Formula  Theory  Sc-H bond distance, center to ligand [Å]  q(Sc) of the central atom, IAO [e]  Bader charge of the central Sc atom [e]
gaseous ScH3  PBE0-D3(BJ)  1.817  1.31  1.91